{"compound": "Ti5AlSb2", "space_group": "I4/mcm", "system": "(101) surface, 4.6 Å film", "method": "HSE06", "work function [eV]": 3.98}
{"compound": "Co3Si", "system": "(100) film, about 8 Å thick, with Fe for the outermost Co", "method": "r²SCAN", "remark": "doubtful: the cells may differ in a second way, such as a distortion that only some of them made, so their differences needn't come from the stated change", "work function [eV]": 4.53}
{"compound": "Y₆Bi₃TeSe₂", "space_group": "C2/m", "system": "(010) facet, 12.8-Å-thick slab", "method": "r2SCAN+SOC", "work function [eV]": 3.19}
{"compound": "YbIn₃", "space_group": "Pm-3m", "system": "(111) facet, 5.3-Å-thick slab", "method": "HISS", "remark": "doubtful", "work function [eV]": 3.70}